Crystal & Case & Functional & Remark & Impurity segregation energy at its preferred segregation site, relative to its preferred site in bulk ruthenium (negative if bound) [eV] \\
\hline
S at the symmetric Σ7 (21$\bar{3}$0)[0001] tilt GB in hexagonal close-packed Ru & solute coverage 1.64 atoms/nm² & PBEsol & the same calculation in r2SCAN missed its lab check & -2.41 \\